crystal	symmetry	system	theory	remark	result
*CH₃C(C)CCH₂ + *O → *CH₃C(C)CCH + *OH on Ru(0001)	-	-	optB88-vdW//rev-vdW-DF2	not checked against measurements	reaction energy for separately adsorbed reactants and products 0.48 eV
an N dangling bond (backed by two Si) near the interface of Si3N4 on Si(001)	-	4.1 Å into the amorphous Si3N4 from interface 2	TASK	one site in one model; shallow levels aren't counted	single stable charge state over the full range of E_F in the Si gap -1 e
the aqueous cleavage of the Si-O bond of Si(OH)3-OSiH3 (a cluster model of SiO2) by HF with H3PO4	-	3 further explicit waters, etchant at 1 mol/L, its parts already together, associative path	ωB97M-V/SMD//B3LYP-D4	this method missed its lab check	Gibbs free energy of the reactant complex relative to the separated reactants at 25 °C 18.7 kJ/mol; free energy of the Si–F bond-forming transition state TS1 relative to the isolated reactants at 25 °C 52.0 kJ/mol; ΔG(INT1, adduct) at 25 °C relative to separated reactants 33.7 kJ/mol; ΔG(IM2) relative to isolated reactants (adduct, T = 25 °C) 43.2 kJ/mol; relative Gibbs energy of the post-reaction complex (25 °C, separated reactants as zero) 25.0 kJ/mol
Si	-	substitutional Al impurity neighboring a substitutional B impurity, charge -1, spin 1/2, about C3v symmetry, nucleus: B with 3 Si at 2.04 Å and 1 Al at 2.28 Å, part of the defect and with the most spin	DFT-HSE06	probably depends on the cell's size; in a test radical the isotropic part was over 25% off the all-electron value	isotropic ¹¹B hyperfine coupling constant 17.6 MHz; dipolar hyperfine coupling T of ¹¹B (A∥ = a_iso + 2T) 15.5 MHz
zinc-blende InP	F-43m	As on In's site, charge +2, atom: As with 4 P at 2.37 Å, part of the defect	r²SCAN ΔSCF	such values missed their lab check; one k-point can split like atoms by about 0.3 eV; less sure, as charge may have moved towards the hole	As 3d core-level binding energy shift relative to substitutional As on the In site in charge state 0 1.73 eV; final-state screening term in ΔE_B(As 3d) relative to As_In(q = 0) -0.10 eV
TS3 structure on the W–O cleavage pathway of WO₂(OH)-OWO₂OH (a molecular model of WO₃) reacting with H₂SO₄ in water	-	3 further explicit waters, etchant at 1 mol/L, its parts already together, a path on which the metal first binds the new group; at this point: W-O breaks	B3LYP-D4/C-PCM	-	W(central)–O(leaving) bond length 3.196 Å; modulus of the imaginary frequency ω_i 61 1/cm
low-density amorphous InGaZnO₄ (4.75 g/cm³)	-	nearest metal to an H on metal at an O vacancy holding two H (charge 0)	DFT-r2SCAN	such values missed their lab check; a learned potential made the glass	absolute ⁷¹Ga C_Q (highest of 6 sites where that metal is Ga) 37.7 MHz; 1σ scatter in the magnitude of C_Q(⁷¹Ga) over 6 sites occupied by Ga 9.6 MHz
the gas-phase dissociative electron attachment e⁻ + CClBrI → CClI + Br⁻	-	-	B2GP-PLYP-D3(BJ)//ωB97X-D3(BJ)	not checked against measurements	E_th (thermochemical, 0 K) -0.82 eV
Al₅O₁₂Y₃ garnet	-	Ga at the Al position, at the 24d position, 4 × O at ⟨d⟩ = 1.77 Å	DFT-r2SCAN	-	r_min(Ga–O), charge state q = 0 1.84 Å; displacement of Ga from the lattice site in charge state 0 0.00 Å
nitrided SiO₂/Si(001)	-	Si atom (bonded to 3 O at 1.60 to 1.63 Å and 1 S at 2.10 Å; bonded to the added S; 2.2 Å into the amorphous SiO2 from the interface) at an N dangling bond (backed by two Si) with S in place of the N (charge 0; 2.1 Å into the amorphous SiO2 from the interface) in a stack	HSE06 ΔSCF	atoms' shifts narrowly missed their lab check; one small model of the interface; the frozen core made Si's shifts 12% too large in test molecules; includes this model's interface dipole	Si 2p CLS vs. the average BE inside defect-free Si 3.49 eV
amorphous gallium zinc oxide (Ga:Zn = 1:1 in atomic ratio) with interstitial hydrogen	-	q = -1, d(H–Zn) = 1.68 Å, 1.73 Å, d_min(H···O) = 2.52 Å	DFT-r2SCAN	a learned potential made the glass; this method's wavenumbers just missed their lab check	harmonic ν_max of H 1380 1/cm; Q_B(H) -0.43 e
MoSi₂(s) formation via MoF₅(g) + 13/2 SiH₃Cl(g) → MoSi₂(s) + 5/4 SiF₄(g) + 13/4 SiCl₂(g) + 39/4 H₂(g)	-	-	rev-vdW-DF2	this method missed its lab check, putting depositions too far uphill	ΔE_rxn (electronic) -3.36 eV; reaction free energy at 200 °C with each gas at 1 bar -7.15 eV; reaction free energy at 300 °C with each gas at 1 bar -7.85 eV; reaction free energy at 400 °C with each gas at 1 bar -8.56 eV
the reaction CH3NH2* → CH3* + NH2* on Si-terminated PtSi(011) (axes b < a < c)	-	-	RPBE//rev-vdW-DF2	not checked against measurements	reaction energy for separately adsorbed reactants and products -1.38 eV
H_i near the SiO₂/Si₀.₇₅Ge₀.₂₅(001) interface, Si₀.₇₅Ge₀.₂₅ strained to Si	-	Si₀.₇₅Ge₀.₂₅, 3.9 Å from interface 2, bonding to Si: 2 at charge +1, 1 at charge -1	DFT-HSE06	one site in one model; a metastable level; this method missed its lab check	(+1/0) charge transition level above the VBM of Si₀.₇₅Ge₀.₂₅ 0.59 eV; distance below the Si₀.₇₅Ge₀.₂₅ CBM of the Fermi level at which charge states +1 and 0 have equal formation energy 0.33 eV; (+1/0) charge transition level above the VBM of amorphous SiO₂ 4.99 eV; depth of the (+1/0) defect level below the conduction band edge of amorphous SiO₂ 2.48 eV; (0/-1) charge transition level above the VBM of Si₀.₇₅Ge₀.₂₅ 0.38 eV; distance below the Si₀.₇₅Ge₀.₂₅ CBM of the Fermi level at which charge states 0 and -1 have equal formation energy 0.54 eV
interfacial B in the Ru(0001)/β-Si₃N₄(0001) coincidence-lattice supercell	-	one solute atom per 1.58 nm², with Si₃N₄ strained 2.6% and 2.6% to fit a 25:3 surface-cell match at 30° rotation	DFT-PBEsol	the same calculation in r2SCAN missed its lab check; an idealized interface, with no sites tried inside the Si3N4; includes a transfer of charge that parted faces wouldn't have	ΔW_sep per solute atom (Rice-Wang), solute on the Si₃N₄ fracture surface, negative for embrittlement 1.31 eV
amorphous In-Ga-Zn-O (In:Ga:Zn = 1:4:1)	-	O atom (neighbours Ga at 1.81 Å (which has 4 O), Ga at 1.84 Å (4 O), Ga at 2.27 Å (4 O); 2.72 Å from the defect) at an O vacancy holding one H (charge 0; as H on metal; the missing O was bonded to 2 Ga and 1 Zn; nearest metals Ga at 1.8 Å, Ga at 2.0 Å, Zn at 2.1 Å, Ga at 2.9 Å and Ga at 3.6 Å)	HSE06 on r²SCAN geometries	a learned potential made the glass; it may ionize in a larger cell; this form is never the stable one in HSE06	atomic s spin population ρ_s in the PAW sphere 0.015 electrons; p contribution to the atom's net spin in its projector augmented-wave (PAW) sphere 0.032 electrons
amorphous indium gallium oxide with an atomic In:Ga ratio of 3:1	-	O atom (bonded to 3 In; 3.09 Å from the defect) at an O vacancy holding one H (charge +1; as H on metal; the missing O was bonded to 1 In and 2 Ga; nearest metals Ga at 1.7 Å, In at 2.2 Å, Ga at 2.4 Å, Ga at 2.7 Å and Ga at 3.5 Å)	LAK on r²SCAN geometries	such values missed their lab check; a learned potential made the glass	¹⁷O QCC (C_Q) 5.83 MHz
Ga-doped wurtzite Al₀.₆₇Sc₀.₃₃N with Ga on 8.33% of cation sites	-	(0001)-oriented film at -1% biaxial strain, single Al₂₈Sc₁₆Ga₄N₄₈ special quasirandom structure, lowest unconstrained polarization-switching path found for 48 formula units	r²SCAN+rVV10	-	V/N_cation at the transition state 23.35 Å^3; (c/a)_TS 1.595; computed band gap (at the transition state) 3.37 eV
the reaction Ru(PF3)2* → Ru(PF3)* + PF3* on Al-terminated RuAl(100)	-	-	rev-vdW-DF2	this method missed its lab check	forward activation barrier from the adsorbed reactant 1.96 eV
a-HfO₂ (6.7 OH/nm²)	-	reaction O-H* + HfCp2Me2 → O-Hf(C5H5)2Me* + CH4 (HfCp2Me2 = bis(cyclopentadienyl)dimethylhafnium) at a full inhibitor layer of trimethoxy(propyl)silane (bound by Si(nPr)(OMe)3 + H* → SiC5H13O2* + CH4O; 2.5 per nm²), supercell area of 1.19 nm²	optB88-vdW//r²SCAN+rVV10	not checked against measurements; from a constrained structure, not a true saddle; one patch of a glass that a learned potential made	TS energy relative to separated reactants 3.04 eV; reaction barrier from the adsorbed state 3.93 eV; E_TS(inhibited) − E_TS(uninhibited), each at its best site 3.50 eV
single Ni adatom at an A-type step on Ni(111)	-	-	transition-state theory on r²SCAN+rVV10 with RPBE's prefactor	this method missed its lab check on barriers	per-path rate constant for adatom hopping on the terrace at 25 °C 1.5e+10 s⁻¹; per-path rate constant for adatom hopping on the terrace at 100 °C 4e+10 s⁻¹
clean (111) facet of Ir	-	(dimethylamino)trimethylsilane adsorbed, supercell area of 1.02 nm²	transition-state theory on rev-vdW-DF2//r²SCAN+rVV10	this method missed its lab check on desorption	activation energy for molecular desorption from the Arrhenius equation at 250 °C 1.01 eV; log10 of the molecular desorption rate constant in s⁻¹ at 150 °C 6.7; log10 of the molecular desorption rate constant in s⁻¹ at 250 °C 9.0; log10 of the molecular desorption rate constant in s⁻¹ at 350 °C 10.6; log10 of the molecular desorption rate constant in s⁻¹ at 450 °C 11.7
gaseous FeS⁻	-	sextet, anion of: iron monosulfide	PBE0-D3(BJ)//ωB97X-D3(BJ)	the quartet is spin-contaminated, so the true gap may differ much; a ground state's spin is unsure	electronic energy of the quartet relative to the sextet 0.15 eV
the aqueous cleavage of the Si-Ge bond of SiH2(OH)-Ge(GeH3)3 (a cluster model of SiGe) by HF	-	3 further explicit waters, etchant at 1 mol/L, associative path	PBE0-D3(BJ)/SMD//B3LYP-D4	this method missed its lab check	Gibbs free energy of the reactant complex relative to the separated reactants at 25 °C 17.4 kJ/mol; ΔG‡(TS1) relative to separated reactants (Si–F formation + 2 H transfers, 25 °C) 55.5 kJ/mol; ΔG(INT1, adduct) at 25 °C relative to separated reactants 55.3 kJ/mol; ΔG(separated reactants → Int2) at 25 °C, with the bond cleaved and a new substituent on the central atom 35.9 kJ/mol; ΔG(separated reactants → H-transfer TS3) at 25 °C 40.3 kJ/mol; relative Gibbs energy of the post-reaction complex (25 °C, separated reactants as zero) -51.2 kJ/mol
bare Ru(0001) versus methylated amorphous SiO2 (a model of SiOCH), with 2.8 Si-CH3 and 1.4 OH per nm²	-	initial uptake of RuO4 after the inhibitor benzotriazole (100 Pa; a layer with a one-molecule gap in each cell wherever it stays), precursor at 10 Pa	transition-state theory on optB88-vdW//r²SCAN+rVV10 (no better than guessing on published processes)	r2SCAN+rVV10 missed its lab check on sticking probabilities; first steps on ideal surfaces, not a film's selectivity; one patch of a glass that a learned potential made; the slab may have a lower form; this approach missed its lab check on selectivity; uptake on Ru(0001) may be too high; uptake on SiOCH may be too low	log10 of the Ru(0001)/SiOCH uptake rate ratio at 150 °C 12.0; log10 of the Ru(0001)/SiOCH uptake rate ratio at 250 °C 10.5; log10 of the Ru(0001)/SiOCH uptake rate ratio at 350 °C 9.5
Al on Ga's site with added F near the interface of amorphous SiO₂ on amorphous InGaZnO₄ (model 2)	-	4.1 Å deep in a-InGaZnO₄, measured from interface 1	DFT-HSE06	one site in one model; includes a wider rearrangement of the stack; not checked against measurements	E_B, positive when bound, relative to interstitial F 7.0 Å deep in amorphous InGaZnO₄, E_F = E_VBM of amorphous InGaZnO₄ -0.60 eV; energy to release F to an interstitial site 7.0 Å into amorphous InGaZnO₄, Fermi level at mid-gap of amorphous InGaZnO₄ 0.11 eV; binding energy (positive if bound) relative to interstitial F 7.0 Å into the amorphous InGaZnO₄, Fermi level at the CBM of amorphous InGaZnO₄ 0.11 eV
wurtzite GaN	P63mc	Si on Ga's site next to a vacancy of N, net spin 1 μB at charge +1 and 0 μB at charge 0	DFT-HSE06	the pair isn't bound at some charges; such values missed their lab check	emission bandwidth at 0 K for hole capture by a center of charge 0 0.39 eV
shorted metal-ferroelectric-metal structure of Pca2_1 ZrO₂(001) with N-terminated VN(111) as top and bottom electrodes	-	t_FE = 8 cation layers, B1-VN strained to the FE lattice, abrupt monodomain model, P vs. cubic fluorite	RPBE on r²SCAN+rVV10 geometries	the same calculation in HSE06 missed its lab check; the electrode is strained by up to 5.0%; an electrode reconstructed	electron injection barrier at the electrode from which the polarization points away 1.81 eV; n-type SBH (polarization into the interface) 2.28 eV; hole Schottky barrier height with polarization pointing away from the interface 2.17 eV; hole Schottky barrier height with polarization pointing toward the interface 1.70 eV
wurtzite AlN	P63mc	interstitial N, charge -2, spin 1/2, about Cs symmetry, nucleus: Al with 5 N at 1.92 to 2.06 Å, 1.97 Å from the atom with the most spin	DFT-HSE06	this charge is never the stable one; the isotropic part lacks core polarization	²⁷Al isotropic hyperfine coupling constant 6.80 MHz; axial hyperfine coupling constant b of ²⁷Al with A∥ = a + 2b 4.95 MHz
[In(NH₂OH)₂(H₂O)₄]3+ in water	-	octahedral, singlet, ligand bound by 2 O on N, protonated at amine N ×2; ligand, in any protonation state: hydroxylamine	B3LYP-D4/C-PCM with 12 explicit outer waters	-	mean bond length from In to the ligand's O on N 2.173 Å; mean indium–oxygen distance for inner-sphere water ligands 2.215 Å; number of H-bonds donated to outer-shell waters 11; number of HOH···solute hydrogen bonds from the outer waters 2
perovskite phase of CaTiO₃	-	(111) film at +2% biaxial strain, space group Pc, pseudocubic axes a ≤ b ≤ c, single domain at 0 K and fixed strain	r²SCAN+rVV10 with PBEsol's Born charges and ε∞	this method missed its lab check; the cell is polar, so this may be a frozen ferroelectric's response; r2SCAN+rVV10 overestimates undoped CaTiO3's permittivity	minimum principal static relative permittivity 97.1; middle eigenvalue of the static dielectric tensor 227; max. principal static k-value 290
D024 Pt₃Ti	-	r²SCAN geometry	LAK	-	Sharvin conductance per unit area through the (0001) plane 0.138 ×10¹⁵ S/m²; Sharvin conductance per unit area through the (101̄0) plane 0.0907 ×10¹⁵ S/m²; Sharvin conductance per unit area through the (112̄0) plane 0.0909 ×10¹⁵ S/m²; Sharvin conductance per unit area through the (101̄1) plane 0.108 ×10¹⁵ S/m²